[LAK on r²SCAN geometries] amorphous InGaZnO4, In atom (bonded to 6 O; 3.17 Å from the defect) at an O vacancy (charge +2; the missing O was bonded to 1 In and 3 Zn; nearest metals Zn at 2.0 Å, Zn at 2.1 Å, In at 2.3 Å, Zn at 2.6 Å and In at 3.2 Å) (remark: such values missed their lab check, which had only other elements; a learned potential made the glass): ¹¹⁵In quadrupolar coupling constant C_Q = -130 MHz
[r2SCAN] amorphous 2:2:1 indium-gallium-zinc oxide, In atom (bonded to 5 O; 3.94 Å from the defect) at interstitial H (charge -1; as a hydroxyl; nearest metals Zn at 2.5 Å, In at 2.7 Å, Zn at 2.7 Å, In at 3.0 Å and Ga at 3.1 Å) (remark: such values missed their lab check, which had only other elements; a learned potential made the glass; metals trap two of the electrons, and in HSE06 such forms are almost never as stable as charge +1; the sign means little, as η is near 1): ¹¹⁵In quadrupolar coupling constant C_Q = 209 MHz, asymmetry parameter of the nuclear quadrupole interaction = 0.94